Compound  Symmetry  System  Method  Lowest optical phonon at the zone centre (negative if imaginary) [cm⁻¹]
CuAgZnSiSTe3  P1  +1.6% biaxial strain in the (001) plane  GGA-PBEsol  41.63